compound  space group  system  theory  electron affinity [eV]
(1 1 0)-oriented tetragonal Ca3CdO4 surface  P4/mmm  7.1 Å film  PBE  1.74